r2SCAN meta-GGA gives O on C's site next to a vacancy of C in 4H-SiC (P63mc) (on the hexagonal site of C and the quasi-cubic site of C, net spin 0 μB at charge +2 and 1 μB at charge +1) (remark: such energies were too low in their lab check) a vertical emission energy for radiative electron capture at charge state +2 of 1.19 eV, a vertical photoionisation energy for electron release from charge state +1 of 2.25 eV, a vertical luminescence energy for valence-band hole capture, initial defect charge +1 of 0.36 eV and a vertical optical ionization energy, hole to the valence band, initial charge state +2 of 1.41 eV.
HSE06 hybrid DFT gives a Co dopant on a Ti site in anatase TiO2 (spin magnetic moments of 3 and 4 μB in charge states 0 and -1, respectively, metastable in charge state 0) (remark: the same atoms are lower as another defect; a lower electronic state was found; such energies were too low in their lab check) a vertical emission energy for radiative electron capture at charge state 0 of 1.66 eV.
HSE06 hybrid DFT predicts that a Si dopant on a Hf site paired with a C dopant on an O site in monoclinic HfO2 (P21/c, no. 14) (on O bonded to 4 Hf at 2.20 Å on average, magnetization 1 μB per cell at charge -1 and 0 μB per cell at charge -2) (remark: one charge is never the lowest (negative U); the host also self-traps holes; such energies were too low in their lab check) has a vertical luminescence energy for valence-band hole capture, initial defect charge -2 of 2.30 eV and a vertical optical ionization energy, hole to the valence band, initial charge state -1 of 4.46 eV.
DD-r2SCAN predicts that interstitial O paired with a Hf dopant on a Si site in β-Si3N4 (P63/m, no. 176) (spin magnetic moments of 1 and 0 μB in charge states -1 and -2, respectively, metastable in charge state -2) (remark: one charge is never the lowest (negative U); such values missed their lab check) has a vertical emission energy for radiative electron capture at charge state -1 of 2.43 eV, a vertical photoionisation energy for electron release from charge state -2 of 5.33 eV, a vertical luminescence energy for valence-band hole capture, initial defect charge -2 of 1.62 eV and a vertical optical ionization energy, hole to the valence band, initial charge state -1 of 4.52 eV.
DD-r2SCAN gives a Co dopant on a Ge site in argutite (GeO2) (spin state with total moment 1 μB for defect charge 0 and 0 μB for defect charge -1) (remark: a lower electronic state was found; such values missed their lab check) a vertical emission energy for radiative electron capture at charge state 0 of 2.71 eV, a vertical photoionisation energy for electron release from charge state -1 of 4.19 eV, a vertical luminescence energy for valence-band hole capture, initial defect charge -1 of 0.81 eV and a vertical optical ionization energy, hole to the valence band, initial charge state 0 of 2.29 eV.
HSE06 hybrid DFT predicts that an O-site vacancy paired with a Si dopant on a Hf site in Hf1 O4 Zr1 (Pc, no. 7) (2Hf+1Zr-coordinated O site (mean 2.11 Å), net spin polarization 0 μB in the 0 charge state and 1 μB in the -1 charge state, -1 state taken in its metastable configuration) (remark: it has rearranged away from the named sites; the host also self-traps holes; such energies were too low in their lab check) has a vertical luminescence energy for valence-band hole capture, initial defect charge -1 of 4.18 eV.
r2SCAN meta-GGA gives a Te-site vacancy in zinc-blende ZnTe (spin state with total moment 1 μB for defect charge +1 and 0 μB for defect charge 0) (remark: one charge is never the lowest (negative U); such energies were too low in their lab check) a vertical emission energy for radiative electron capture at charge state +1 of 0.20 eV and a vertical optical ionization energy, hole to the valence band, initial charge state +1 of 1.60 eV.
DD-r2SCAN predicts that a Mn dopant on an Al site in wurtzite AlN (P63mc, no. 186) (spin state with total moment 4 μB for defect charge 0 and 5 μB for defect charge -1) (remark: such values missed their lab check) has a vertical emission energy for radiative electron capture at charge state 0 of 3.12 eV, a vertical photoionisation energy for electron release from charge state -1 of 4.86 eV, a vertical luminescence energy for valence-band hole capture, initial defect charge -1 of 1.79 eV and a vertical optical ionization energy, hole to the valence band, initial charge state 0 of 3.53 eV.